{"compound": "In2GeO2", "space_group": "I4/mmm", "method": "AM05", "N(E) within ~0.2 eV of E_F [states/eV per atom]": 0.463}
{"compound": "Ta2WCo5", "space_group": "Pmmm", "system": "at 4 GPa", "method": "DFT (PBEsol)", "N(E) within ~0.2 eV of E_F [states/eV per atom]": 0.954}
{"compound": "rhombohedral CuPt3Si6", "space_group": "R-3m, No. 166", "method": "DFT (r2SCAN)", "N(E) within ~0.2 eV of E_F [states/eV per atom]": 0.198}
{"compound": "tetragonal Cu3Zr5", "space_group": "P4/mmm, No. 123", "system": "+1% biaxial strain in the (001) plane", "method": "LAK", "N(E) within ~0.2 eV of E_F [states/eV per atom]": 0.856}
{"compound": "orthorhombic Hg2Zn3S4Te", "space_group": "Imm2, No. 44", "system": "+1.6% biaxial strain in the (001) plane", "method": "DFT (PBEsol)", "N(E) within ~0.2 eV of E_F [states/eV per atom]": 0.038, "strain energy [meV/atom]": 2.179, "average in-plane stress (σ_xx + σ_yy)/2 (tensile > 0) [GPa]": 0.984}
{"compound": "orthorhombic SnPtMg2", "space_group": "Cmc21, No. 36", "method": "TM", "N(E) within ~0.2 eV of E_F [states/eV per atom]": 0.337}
{"compound": "hexagonal Pd2Si", "space_group": "P-62m, No. 189", "system": "-2% biaxial strain in the (11-20) plane", "method": "r2SCAN+SOC", "N(E) within ~0.2 eV of E_F [states/eV per atom]": 0.195}
{"compound": "BaAg2As2", "space_group": "I4/mmm", "system": "at 4 GPa", "method": "DFT (LDA)", "N(E) within ~0.2 eV of E_F [states/eV per atom]": 0.390}
{"compound": "cubic Cd3V", "space_group": "Pm-3m, No. 221", "method": "DFT (r2SCAN)", "N(E) within ~0.2 eV of E_F [states/eV per atom]": 0.636, "average v_F [10⁵ m/s]": 4.981, "DOS spin polarization near E_F [%]": 23.19, "G_Hill [GPa]": 25.56, "E_VRH [GPa]": 68.61, "C11 [GPa]": 89.40}
{"compound": "hexagonal PbRhSc3Y3Si", "space_group": "P-6, No. 174", "system": "-1.2% biaxial strain in the (0001) plane", "method": "MS2", "remark": "doubtful: the average over energy may be far from the value at the Fermi level itself, and can even change the other way", "N(E) within ~0.2 eV of E_F [states/eV per atom]": 1.014}
{"compound": "tetragonal LiCu2Au", "space_group": "I-4m2, No. 119", "method": "DFT (LDA)", "N(E) within ~0.2 eV of E_F [states/eV per atom]": 0.264, "average v_F [10⁵ m/s]": 9.750}
{"compound": "cubic VSr2GeO6", "space_group": "Fm-3m, No. 225", "method": "MVS", "N(E) within ~0.2 eV of E_F [states/eV per atom]": 0.449, "DOS spin polarization near E_F [%]": 100, "largest on-site spin moment [μB]": 1.033}
{"compound": "orthorhombic Al2CuCo", "space_group": "Cmme, No. 67", "method": "DFT (LDA)", "N(E) within ~0.2 eV of E_F [states/eV per atom]": 0.117}
{"compound": "trigonal PtCo2", "space_group": "P-3m1, No. 164", "method": "r2SCAN-L", "N(E) within ~0.2 eV of E_F [states/eV per atom]": 0.832, "average v_F [10⁵ m/s]": 4.002, "DOS spin polarization near E_F [%]": -61.23, "largest on-site spin moment [μB]": 1.848}
{"compound": "tetragonal Cu2GeSb2", "space_group": "I-42d, No. 122", "method": "DFT (PBEsol)", "N(E) within ~0.2 eV of E_F [states/eV per atom]": 0.145}
{"compound": "VCu6In", "space_group": "P4/mmm", "system": "on the lattice of VPd6In", "method": "r2SCAN+rVV10", "N(E) within ~0.2 eV of E_F [states/eV per atom]": 0.396, "DOS spin polarization near E_F [%]": -15.68, "largest on-site spin moment [μB]": 2.238}
{"compound": "cubic SnCuPd2", "space_group": "Fm-3m, No. 225", "system": "on the lattice of Ni2CuSn", "method": "DFT (r2SCAN)", "N(E) within ~0.2 eV of E_F [states/eV per atom]": 0.310, "average v_F [10⁵ m/s]": 10.83}
{"compound": "Ta", "space_group": "Pm-3n", "method": "DFT (r2SCAN)", "N(E) within ~0.2 eV of E_F [states/eV per atom]": 0.752}
{"compound": "hexagonal NiSe", "space_group": "P63/mmc", "method": "DFT (r2SCAN)", "N(E) within ~0.2 eV of E_F [states/eV per atom]": 0.584, "average v_F [10⁵ m/s]": 4.248, "G_Hill [GPa]": 24.01, "E_VRH [GPa]": 67.70, "C11 [GPa]": 172.0, "C12 [GPa]": 124.0}
{"compound": "tetragonal InPd3Mg4", "space_group": "P4/mmm, No. 123", "system": "+2.4% uniaxial strain along [001]", "method": "hybrid DFT (HSE06)", "N(E) within ~0.2 eV of E_F [states/eV per atom]": 0.274}
{"compound": "tetragonal CoIrRu4Si2", "space_group": "P-4m2, No. 115", "method": "DFT (PBEsol)", "N(E) within ~0.2 eV of E_F [states/eV per atom]": 1.015, "DOS spin polarization near E_F [%]": -13.09, "largest on-site spin moment [μB]": 0.775}
{"compound": "cubic RuLaNaCsO6", "space_group": "F-43m, No. 216", "method": "DFT (r2SCAN)", "N(E) within ~0.2 eV of E_F [states/eV per atom]": 0.543}
{"compound": "trigonal SnZrSe2Te2", "space_group": "P-3m1, No. 164", "system": "on the lattice of ZrPtSe2Te2", "method": "r2SCAN+D3(BJ)", "N(E) within ~0.2 eV of E_F [states/eV per atom]": 0.257}
{"compound": "tetragonal V2ZrN", "space_group": "P4/nmm, No. 129", "method": "DFT (PBEsol)", "N(E) within ~0.2 eV of E_F [states/eV per atom]": 0.807}